First-principles data

When hexagonal La<sub>2</sub>Al<sub>2</sub>I (space group P6<sub>3</sub>/mmc) is calculated with PBEsol, the electrical resistivity of a square nanowire 8 nm wide at 300 K is 43.0 micro-ohm cm.